[DFT-HSE06] orthorhombic Cs4CuBr3 (#65): calculated band gap Eg = 2.75 eV